DFT results

formula, space group, system, theory, total magnetic moment per atom [μ_B/atom]
Sc5MnCu4, No. 123, -, r2SCAN meta-GGA, 0.30
Fe4Al3Si (110), No. 123, t_film = 6.0 Å, DFT (PBEsol), 0.63